Calculated properties

Calculations on S substituting for F (next to 1 Ba, 2 F and 2 Sr) in BaSrF2I2 [P21/m] (1 in 8) with PBE (remark: doubtful: it includes the strain energy of another functional's geometry) yield an energy of substitution of 5.25 eV. Calculations on the (0001) surface of W3Mo [R-3m] (3.7 Å film) with PBEsol yield a mean density of states in a window of roughly ±0.2 eV centred on EF of 1.063 states/eV per atom. With PBE, we obtain for Hf2Zr2TiWN6 [C2] an enthalpy of formation of -1.44 eV/atom. With r²SCAN+D3(BJ), we obtain for an atomically thin sheet of alpha-SnO (layer number N = 1) an E_vac − E_CBM of 2.32 eV. In experiments on SnO (P4/nmm), the electron affinity is 3.8 eV (printed film about 4 nm thick, UPS).